compound	space group	functional	DOS within ~0.4 eV of EF [states/eV per atom]	arithmetic mean of the Voigt and Reuss shear moduli [GPa]	Young's modulus (Voigt–Reuss–Hill average) [GPa]	VRH Poisson's ratio	polycrystalline longitudinal sound velocity [km s⁻¹]	transverse acoustic velocity vT in polycrystalline form [km s⁻¹]
Li2MgHg	P4/mmm	DFT (r2SCAN)	0.344	19.34	48.64	0.257	3.332	1.905